Computed values

formula, symmetry, functional, result
C2 Ta1 V1, "R-3m, no. 166", PBEsol+DMFT, largest long-lived d-shell local moment in the paramagnetic state 0.174 μB; largest instantaneous d-shell moment m_inst 1.764 μB; quasiparticle mass enhancement factor m*/mb 1.184
Cd3 Fe2 Ru1, "P4/mmm, no. 123", PBEsol+DMFT, largest long-lived d-shell local moment in the paramagnetic state 2.465 μB; largest instantaneous d-shell moment m_inst 2.635 μB